DFT results

NiPd3Au3Al (Ama2) | DFT (PBEsol) | formation energy: -0.32 eV/atom
Sn$_{3}$InZn$_{4}$La$_{4}$ (No. 6) | r²SCAN+SOC (remark: doubtful: it includes the strain energy of another functional's geometry) | formation energy: -0.64 eV/atom
Al$_{4}$Co$_{2}$AgRu (No. 139) | BEEF-vdW | formation energy: -0.45 eV/atom
RhRuZrMg (No. 111) | DFT (LDA) (remark: doubtful: it includes the strain energy of another functional's geometry) | formation energy: -0.53 eV/atom
Nb$_{3}$TaAs$_{4}$ (No. 8) | MACE-MPA-0 (machine-learned potential) | formation energy: -0.61 eV/atom
Y$_{2}$S$_{2}$Se (No. 71) | DFT (r2SCAN) | formation energy: -2.36 eV/atom
InGaSSe (P3m1) | DFT (LDA) | formation energy: -0.56 eV/atom
W$_{3}$TaS$_{7}$Se (No. 156) | DFT (r2SCAN) (remark: doubtful: it includes the strain energy of another functional's geometry) | formation energy: -0.96 eV/atom
Zn2SiTe4 (I-42m) | DFT (r2SCAN) | formation energy: -0.36 eV/atom
Mn$_{3}$Mo$_{5}$ (No. 123) | PET-OMat-S (machine-learned potential) | formation energy: 0.14 eV/atom
yttrium(III) phosphate (YPO$_{4}$) (No. 180) | MACE-MPA-0 (machine-learned potential) | formation energy: -3.00 eV/atom
CoCu$_{2}$I$_{4}$ (No. 42) | TPSS (remark: doubtful: it includes the strain energy of another functional's geometry) | formation energy: -0.13 eV/atom
Co$_{7}$Fe (No. 47) | SevenNet-0 (machine-learned potential) | formation energy: 0.02 eV/atom
Hf2Se5S (Pm) | r²SCAN+rVV10 (remark: doubtful: it includes the strain energy of another functional's geometry) | formation energy: -1.22 eV/atom
Sn$_{2}$CdAs$_{2}$ (No. 166) | DFT (r2SCAN) | formation energy: -0.08 eV/atom
C$_{2}$H$_{6}$Cl$_{5}$TaTe (No. 36) | DFT (LDA) (remark: doubtful: it includes the strain energy of another functional's geometry) | formation energy: -0.72 eV/atom
Pd$_{3}$CoZr$_{2}$Ge$_{3}$ (No. 38) | SevenNet-l3i5 (machine-learned potential) (remark: doubtful: it relaxed to a cell whose proportions differ from the given one's by over 8%) | formation energy: -0.64 eV/atom
AsGaO$_{2}$S (No. 99) | DFT (r2SCAN) | formation energy: -1.05 eV/atom
SrCd3Au4 (P3m1) | DFT (r2SCAN) | formation energy: -0.33 eV/atom
CaSF (No. 12) | DFT (PBEsol) | formation energy: -2.56 eV/atom
Mo$_{3}$TaSSe$_{7}$ (No. 6) | rev-vdW-DF2 | formation energy: -0.75 eV/atom
Mo$_{3}$W$_{4}$ (No. 166) | SevenNet-0 (machine-learned potential) | formation energy: -0.03 eV/atom
TiMo3Si8 (Pm) | PET-MAD-S 1.6 (machine-learned potential) | formation energy: -0.43 eV/atom
Al$_{7}$Cu$_{6}$Pt (No. 10) | MS-B86bl | formation energy: -0.35 eV/atom